First-principles data

crystal; space group; method; bulk modulus K [GPa]
RbLiI2O6; Pm; SevenNet-l3i5 (machine-learned potential); 10